{"compound": "amorphous InGaZnO4 of low density (5.24 g/cm³)", "system": "Ga atom (neighbours O at 1.85, 1.86, 1.86 and 1.94 Å; nearest metal Ga at 3.03 Å; 6.12 Å from the defect) at an O vacancy holding one H (charge 0; as H on metal; the missing O was bonded to 2 Ga and 1 Zn; nearest metals Ga at 1.7 Å, Ga at 1.8 Å, Zn at 3.1 Å, Zn at 3.4 Å and In at 3.8 Å)", "method": "DFT (r2SCAN)", "remark": "a learned potential made the glass; this form is never the stable one in HSE06", "s-orbital spin population in the atom's PAW sphere [electrons]": 0.002, "p-electron spin moment of the atom within its PAW sphere [electrons]": 0.003, "atomic d spin population ρd within the PAW radius [electrons]": 0.001}